Simulation summary

Ge2SeS in Cm
functional: hybrid DFT (HSE06)
remark: doubtful: it includes the strain energy of another functional's geometry
enthalpy of mixing ΔH_mix from the R3̄m end members GeSe and GeS: 1.302 meV atom⁻¹